DFT results

DFT-PBEsol gives CsTlZrF6 (space group P312, trigonal) (remark: doubtful) a lattice constant c of 5.720 Å.
HSE06+D3(BJ) predicts that V2SnWS8 (space group Pmm2, orthorhombic) has a net magnetic moment of 0.15 μB per atom.